First-principles data

compound	space group	functional	resistivity at 300 K of a square wire 8 nm wide in r2SCAN [μΩ cm]
LaTiSi3	P63/mmc	r²SCAN	60.4
HfTiOs2	P4/mmm	r²SCAN	29.9
Ni5Be2H2	I4/mmm	r²SCAN	14.4
NaCa2Cu6Ge6	I4/mmm	r²SCAN	21.1
SrPtSb-type BaPtAs	-	r²SCAN	47.2
Li2PdSn	F-43m	r²SCAN	19.3
YAuIn	P-62m	r²SCAN	20.4
SrCaPd2H4	P4/mmm	r²SCAN	13.7
Ti2CrFe4Be	P4/mmm	r²SCAN	69.3
C54 TiSi2	-	r²SCAN	22.4
Ti4N5	I4/m	r²SCAN	79.6
Pd2AuIn	I4/mmm	r²SCAN	13.0